First-principles data

H interstitial near the amorphous Al2O3/amorphous InGaZnO4 interface, 5.2 Å from interface 2 in a-Al2O3, bonded to 1 O for q = +1 and to 1 Al for q = -1 | r²SCAN (remark: one site in one model; a metastable level in HSE06; the same calculation in HSE06 missed its lab check) | (0/-1) charge transition level above the a-InGaZnO4 VBM 1.18 eV
S-decorated O vacancy near the interface of amorphous SiO2 on amorphous InGaZnO4 (interface model 2), at a depth of 0.4 Å in amorphous SiO2 from interface 1 | HSE (remark: one site in one model; includes a wider rearrangement of the stack; this method missed its lab check) | (+3/0) charge transition level above the a-InGaZnO4 VBM 1.13 eV | (+2/0) charge transition level above the a-InGaZnO4 VBM 1.11 eV
an O vacancy near the interface of amorphous HfO2 on amorphous InGaZnO4, 6.3 Å into the amorphous InGaZnO4 from interface 1 | HISS (remark: one site in one model; the glass itself may hold the carrier; a nearby site is lower; a lower state of another sort isn't counted; includes a wider rearrangement of the stack; a lower structure may be missing; the same calculation in HSE06 missed its lab check) | (+2/0) charge transition level above the a-InGaZnO4 VBM 2.94 eV